[DFT-r2SCAN] hexagonal AlZnAu6 [No. 187]: color coordinate L* = 88, CIELAB a* = 2, CIE b* = 27, C*ab = 27
[DFT-r2SCAN] cubic Zn2IrNb [No. 216]: cell volume per atom = 14.8 Å³ per atom
[DFT-r2SCAN] hexagonal CdCuSm [No. 189]: intensity reflection coefficient at 450 nm = 52 %, intensity reflection coefficient at 550 nm = 58 %, intensity reflection coefficient at 633 nm = 51 %, intensity reflection coefficient at 650 nm = 50 %
[DFT-r2SCAN] BaAg2GaF8 [P-1]: valence-band separation Ev1 − Ev2 within the VBM spin channel = 0.32 eV
[DFT-r2SCAN] hexagonal ZnMgCa [No. 189]: Re εr at 633 nm wavelength = -10, imaginary part of the relative permittivity at 633 nm = 13
[DFT-r2SCAN] hexagonal Pd2Ni6LaCaB2 [No. 191]: cell volume per atom = 13.4 Å³ per atom
[DFT-HSE06] tetragonal TaZn2LaBa2O8 [No. 123]: theoretical bandgap energy = 1.28 eV
[DFT-r2SCAN] orthorhombic ZnY2S4 [No. 62]: hole mass along the a-axis = 0.67 m_e, m*h,∥c = 1.1 m_e, hole effective mass along b = 1.1 m_e
[r2SCAN shifted to the HSE06 gap] AgInTeS4 [Imma]: refractive index along the a axis at 589 nm = 3.67, refractive index along the b axis at 589 nm = 4.25, real part of the refractive index for E ∥ c at 589 nm = 3.89
[DFT-r2SCAN] Ag5TeS6 [C2/m] (remark: elastically unstable): crystal density = 6.14 g/cm3
[DFT-r2SCAN] rhombohedral Al7Nb6 [No. 166]: Re εr at 633 nm wavelength = 0.39, imaginary part of the relative permittivity at 633 nm = 25
[DFT-r2SCAN] orthorhombic Ga9Ru2Ca3 [No. 71]: color coordinate L* = 77, CIELAB a* = 2, CIE b* = 0.00, C*ab = 2